Calculations on the band of the symmetric Si-N stretch of N bonded to Hf and two Si (one mode per cell) at the reacting site after the step N-HfCl(NH2)2* + NH3 → N-Hf(NH2)3* + HCl (earlier: HfCl4 binds at N-H and loses Cl as HCl, then NH3 replaces the grafted group's Cl with NH2, releasing HCl (twice)) on (0001) face of beta-Si3N4 carrying 6.0 NH2 sites and 6.0 NH sites per nm² (slab model with a cell area of 1.5 nm²) with rev-vdW-DF2 (remark: the product may have lower forms) yield a bond length averaged over the stretching bonds of 1.704 angstrom. Calculations on the band of the Ru-O stretch of O bonded to Mo and Ru (mixed with the Mo-Cl stretch of Cl bonded to Mo; the higher in wavenumber of 2 such; one mode per cell) at the reacting site after the step MoO2Cl2 → MoO2Cl* + Cl* on clean Ru(0001) (slab model with a cell area of 1.0 nm²) with GGA-PBEsol (remark: the product may have lower forms) yield a bond length averaged over the stretching bonds of 2.046 angstrom. Calculations on the band of the Si-N stretch of NH2 bonded to Si (3 modes per cell) at the reacting site before the step N-H* + SiMe3(NMe2) → N-SiMe3* + HNMe2 on Si(100)-(2×1) surface made up of H–Si–Si–NH2 dimers with all NH2 groups on one side of the row (slab model with a cell area of 1.2 nm²) with r2SCAN+rVV10 yield a bond length averaged over the stretching bonds of 1.743 angstrom and an axial component of the bond's Cartesian interatomic force constant of 19.9 eV/Å². Calculations on the band of the symmetric Zn-O stretch of O bonded to Al and two Zn (mixed with the Zn-O stretch of OH bonded to two Zn; In-O stretch of OH bonded to Al and In; one mode per cell) at the reacting site after the step O-AlCl2* + H2O → O-AlCl(OH)* + HCl (earlier: AlCl3 monomer binds at O-H and loses Cl as HCl) on amorphous InGaZnO4 with 6.9 OH/nm² (slab model with a cell area of 1.2 nm²) with rev-vdW-DF2 (remark: one small patch, and a learned potential made the glass; the product may have lower forms) yield a bond length averaged over the stretching bonds of 1.938 angstrom. Calculations on the band of the O-H stretch of hydrogen-bonded OH bonded to Si (the higher in wavenumber of 2 such; one mode per cell) at the reacting site after the step O-H* + SiMe3(NC4H8) → O-SiMe2(NC4H8)* + CH4 on hydroxylated α-cristobalite SiO2(101) (single silanols, 4.9 OH/nm²) (slab model with a cell area of 1.6 nm²) with r2SCAN+rVV10 (remark: the product may have lower forms) yield a bond length averaged over the stretching bonds of 0.976 angstrom, an axial component of the bond's Cartesian interatomic force constant of 43.9 eV/Å² and a H-bond contact distance between H and O of 2.06 angstrom. Calculations on the band of the symmetric Si-Cl stretch of Cl bonded to Si (mixed with the Si-Cl stretch of Cl bonded to Hf and Si; one mode per cell) at the reacting site after the step SiCl4 → SiCl3* + Cl* on bare m-HfO2(-111) (slab model with a cell area of 1.3 nm²) with r2SCAN+rVV10 (remark: the product may have lower forms) yield a bond length averaged over the stretching bonds of 2.024 angstrom, an axial component of the bond's Cartesian interatomic force constant of 15.8 eV/Å² and an assigned motion's contribution to the vibrational band of 56 %. Calculations on the band of the antisymmetric C-H stretch of CH3 bonded to Al and Ir (the higher in wavenumber of 2 such; one mode per cell) at the reacting site before the step Cl* + AlMe2* → AlMe2Cl (earlier: AlMe2Cl monomer dissociates at its bond to Cl) on clean Ir(111) (slab model with a cell area of 1.0 nm²) with rev-vdW-DF2 yield a bond length averaged over the stretching bonds of 1.102 angstrom. With rev-vdW-DF2, we obtain for the band of the Si-O stretch of O bonded to three La and Si (mixed with the symmetric La-O stretch of O bonded to three La and Si; one mode per cell) at the reacting site after the step O-H* + SiMe3(NMe2) → O-SiMe3* + HNMe2 on (0001)-oriented hexagonal La2O3 with a hydroxylated surface (OH coverage: 10.0 nm⁻²) (slab model with a cell area of 1.2 nm²) (remark: one of several forms of this termination; the product may have lower forms) a bond length averaged over the stretching bonds of 1.640 angstrom.